DFT results

compound; space group; case; method; remark; result
zinc-blende GaAs; -; vacancy on the gallium sublattice, charge 0, spin 3/2, about C3v symmetry, nucleus: As with 3 Ga at 2.45 to 2.46 Å, 3.85 Å from the atom with the most spin, mean of 3 alike; DD-PBE0 on HSE06 geometries; -; site spin magnetisation (Voronoi-cell integration) 0.350 electrons
CH₃NH₂* → CH₃NH* + H* on C49 TiSi₂(021) (Si-terminated, a < c < b setting); -; -; harmonic transition-state theory on optB88-vdW//rev-vdW-DF2; the same calculation in rev-vdW-DF2 missed its lab check on barriers; "log10(kf/s⁻¹) at 200 °C 7.0; log10(kf/s⁻¹) at 300 °C 7.9; log10(kf/s⁻¹) at 400 °C 8.5; 300 °C reverse rate constant per site at unit coverages, log10(k/s⁻¹) -0.5; reactive sticking coefficient at 300 °C (log10) -0.5"
C2H5 adsorbed on Al-terminated θ-CuAl2(001) precovered with 4.1 C2H5 per nm²; -; simulation cell of 1.46 nm² in the surface plane; rev-vdW-DF2; the surface itself rearranges; "minimum bond length from adsorbed-species carbon to surface aluminum 2.02 Å; longest C-H bond length in the adsorbate 1.11 Å; C–C bond distance in the adsorbate 1.53 Å"
atomic S adsorbed on hydroxylated anatase TiO2(001), with 4.7 terminal OH per nm²; -; adsorbate surface density 0.78 × 10¹⁸ m⁻²; ωB97M-V//r²SCAN+rVV10; "not checked against measurements; the real surface's reconstruction is left out"; adsorption energy, defined as E(adsorbate/surface) − E(surface) − E(free adsorbate) -1.42 eV
ZnSe; F-43m; antiphase boundary on (110), after sliding sideways from the ideal structure, under 2% tensile biaxial strain in the plane; HSE06 on r²SCAN geometries; not checked against measurements; planar fault energy 1876 mJ/m²
aminated monoclinic HfO₂(001) with bridging NH₂ and OH densities of 3.8 and 3.8 nm⁻²; -; etch step *Hf + *NH2 + HF(g) + NH3(g) → *Hf-F + NH3(g) + NH3(g) (HF turning NH2 into NH3, with NH3 as the proton's relay), lateral cell area of 1.06 nm²; RPBE//r²SCAN+rVV10; "not checked against measurements; a lower path may exist; the surface is metastable, as it has a lower form"; "energy barrier from the adsorbed state 0.08 eV; TS energy relative to separated reactants -0.30 eV; ETS − E_products(ads) 0.94 eV"
the gas-phase dissociative electron attachment e⁻ + SiH2(PMe3) → SiH(PMe3) + H⁻; -; -; B2GP-PLYP-D3(BJ)//ωB97X-D3(BJ); not checked against measurements; 0 K thermochemical limit for the reaction 2.64 eV
AsH3 adsorbed on α-quartz SiO2(0001) with 9.7 geminal silanols per nm²; -; coverage 0.70 per nm², intact; r²SCAN+rVV10; -; "surface distortion energy 0.00 eV; adsorbate deformation energy 0.00 eV; ΔE_int of the deformed adsorbate and slab -0.24 eV; nonlocal vdW term of the adsorption energy -0.13 eV; ΔZPVE upon adsorption 0.02 eV; highest-frequency harmonic mode of the adsorbate 2209 cm⁻¹"